First-principles data

Ca3NiIn3Ge2 in P-62m was studied in PBEsol, where its lowest zone-center optical phonon frequency (negative if imaginary) equals 77.89 cm-1.